DFT results

compound  case  functional  remark  binding energy E_b of the rhodium 3d5/2 level with respect to the Fermi energy after calibration to one experimental line [eV]  XPS chemical shift of Rh 3d5/2 from the substrate component [eV]
clean Rh(111)  surface Rh atom (bonded to 9 Rh, and to Ru of the adsorbate; level with the adsorbate-free surface's top heavy atom; one of 3 alike) beside the adsorbed product of the step RuCp2 → Ru(C5H5)* + C5H5*, coverage = 1.01/nm2  RPBE ΔSCF on r2SCAN+rVV10 geometries  its lab check passed, but had no case like this; the product may have lower forms  307.05  -0.17